Simulation summary

DFT-r2SCAN run on Mg₃BiSb (space group P1̄, no. 2) finished: r2SCAN gap without the coupling = 1.16 eV
DFT-r2SCAN run on Bi₂O₃ (space group Fdd2, no. 43) finished: r2SCAN gap without the coupling = 2.31 eV; vs observed: Bi2O3 (phase not stated): band gap 2.8 eV (300 K, direct)